Computed values

With DFT-HSE06, we obtain for intermetallic Zr5ZnSn3 in P63/mcm, #193 (geometry optimized at the r²SCAN level) a mean Fermi velocity of 3.85 ×10⁵ m/s.

Calculations on the lithium copper phosphide Li2CuP in P63/mmc, #194 (geometry optimized at the r²SCAN level) with LAK yield a mean Fermi velocity of 5.70 ×10⁵ m/s.

With DFT-r2SCAN, we obtain for MgCd in Pmma (r2SCAN structure, axes b < a < c) a mean Fermi velocity of 12.2 ×10⁵ m/s.

Calculations on Ta2Te3 in C2/m (r2SCAN structure, axes b < c < a) with DFT-PBEsol (remark: without dispersion, so weakly bound layers or chains may lie too far apart) yield a mean Fermi velocity of 2.69 ×10⁵ m/s.

Calculations on SnTa3S6 in P63/mcm (r2SCAN structure) with DFT-PBEsol yield a mean Fermi velocity of 4.13 ×10⁵ m/s.

Calculations on intermetallic Zr2Au2In in P4/mbm, #127 (geometry optimized at the r²SCAN level) with DFT-HSE06 yield a mean Fermi velocity of 5.22 ×10⁵ m/s.

With r2SCAN + spin-orbit coupling, we obtain for the lanthanum rhodium silicide La2RhSi3 in P6/mmm, #191 (geometry optimized at the r²SCAN level) a mean Fermi velocity of 4.40 ×10⁵ m/s.

With DFT-PBEsol, we obtain for alpha-gold monoselenide (relaxed using the r2SCAN functional, b the shortest axis and a the longest) (remark: without dispersion, so weakly bound layers or chains may lie too far apart) a mean Fermi velocity of 5.04 ×10⁵ m/s.

Calculations on intermetallic Y2MgCu2 in P4/mbm, #127 (geometry optimized at the r²SCAN level) with DFT-r2SCAN yield a mean Fermi velocity of 3.90 ×10⁵ m/s.

Calculations on ZrAl3-type Pd3Mg (geometry optimized at the r²SCAN level) with DFT-PBEsol yield a mean Fermi velocity of 4.36 ×10⁵ m/s.

With r2SCAN + spin-orbit coupling, we obtain for the yttrium iridium silicide YIr2Si2 in P4/nmm, #129 (geometry optimized at the r²SCAN level) a mean Fermi velocity of 5.01 ×10⁵ m/s.

With LAK, we obtain for intermetallic Hf3Nb2Ga3 in P63/mcm, #193 (geometry optimized at the r²SCAN level) a mean Fermi velocity of 4.11 ×10⁵ m/s.

With r2SCAN + spin-orbit coupling, we obtain for intermetallic BaAu2 in P6/mmm, #191 (geometry optimized at the r²SCAN level) a mean Fermi velocity of 8.18 ×10⁵ m/s.

With DFT-r2SCAN, we obtain for scandium digermanide in Cmcm, #63 (DFT-r2SCAN optimised structure, c0 < a0 < b0) a mean Fermi velocity of 8.20 ×10⁵ m/s.

With r2SCAN + spin-orbit coupling, we obtain for Cu2Cd Laves phase in P63/mmc (r2SCAN structure) a mean Fermi velocity of 9.38 ×10⁵ m/s.

With DFT-HSE06, we obtain for PdAsSe in P213 (r2SCAN structure) a mean Fermi velocity of 5.05 ×10⁵ m/s.

Calculations on the lithium calcium tantalum oxide Li2Ca2Ta3O10 in I4/mmm, #139 (geometry optimized at the r²SCAN level) with DFT-r2SCAN yield a mean Fermi velocity of 5.73 ×10⁵ m/s.

Calculations on tetraberyllium boride in P4/nmm, #129 (geometry optimized at the r²SCAN level) with DFT-HSE06 yield a mean Fermi velocity of 13.4 ×10⁵ m/s.

With LAK, we obtain for NbIr in Pmma (r2SCAN structure, axes b < c < a) a mean Fermi velocity of 5.34 ×10⁵ m/s.

With DFT-r2SCAN, we obtain for intermetallic Lu2Zn17 in R-3m, #166 (geometry optimized at the r²SCAN level) a mean Fermi velocity of 7.95 ×10⁵ m/s.

With DFT-r2SCAN, we obtain for intermetallic LuAuAl in P-62m, #189 (geometry optimized at the r²SCAN level) a mean Fermi velocity of 5.44 ×10⁵ m/s.

With DFT-r2SCAN, we obtain for LuPtSi in Pnma (r2SCAN structure, axes b < a < c) a mean Fermi velocity of 6.27 ×10⁵ m/s.

Calculations on the sodium palladium oxide NaPd3O4 in Pm-3n, #223 (geometry optimized at the r²SCAN level) with DFT-PBEsol yield a mean Fermi velocity of 2.93 ×10⁵ m/s.

Calculations on intermetallic Ta5Ga3 in I4/mcm, #140 (geometry optimized at the r²SCAN level) with r2SCAN + spin-orbit coupling yield a mean Fermi velocity of 2.98 ×10⁵ m/s.